Calculated properties

With r2SCAN+rVV10, we obtain for half-Heusler NiTiSb a modulus of rigidity of 68 GPa and a modulus of elasticity in tension of 176 GPa.

With DFT-r2SCAN, we obtain for rhombohedral Th₆K₇F₃₁ (No. 146) a modulus of rigidity of 22 GPa and a modulus of elasticity in tension of 56 GPa.

With r2SCAN+rVV10, we obtain for cubic Mo₂BaO₆ (No. 225) a modulus of rigidity of 125 GPa and a modulus of elasticity in tension of 315 GPa.

Calculations on tetragonal ZnSi₆P₂ (No. 141) with DFT-r2SCAN yield a modulus of rigidity of 63 GPa and a modulus of elasticity in tension of 155 GPa.

With r2SCAN+D3, we obtain for hexagonal Mo₄BS₈Br₃ (No. 174) a modulus of rigidity of 19 GPa and a modulus of elasticity in tension of 48 GPa.

With DFT-r2SCAN, we obtain for tetragonal Mo₂MgO₆ (No. 136) a modulus of rigidity of 102 GPa and a modulus of elasticity in tension of 257 GPa.

With r2SCAN+rVV10, we obtain for CsInO (P3121) a modulus of rigidity of 10.8 GPa and a modulus of elasticity in tension of 26.8 GPa.

Calculations on monoclinic Ir₃VTaMgSb₃ (No. 8) with DFT-r2SCAN yield a modulus of rigidity of 69 GPa and a modulus of elasticity in tension of 182 GPa.

With r2SCAN+U, we obtain for Mn2Sb2O7 (P31) a modulus of rigidity of 75 GPa and a modulus of elasticity in tension of 190 GPa.

With r2SCAN+rVV10, we obtain for Na2Ag4PbBr4Cl4 (I4/mmm) a modulus of rigidity of 11 GPa and a modulus of elasticity in tension of 30 GPa.

Calculations on triclinic Sn₂In₃Cd₆Cu₃S₁₄ (No. 1) with r2SCAN+rVV10 yield a modulus of rigidity of 18 GPa and a modulus of elasticity in tension of 50 GPa.

Calculations on hexagonal RuKO₃ (No. 194) with DFT-r2SCAN yield a modulus of rigidity of 65 GPa and a modulus of elasticity in tension of 169 GPa.